Calculated properties

r2SCAN meta-GGA predicts that CaO6Rh2Sr [C2/m] has a cell volume per atom of 11.6 A^3/atom.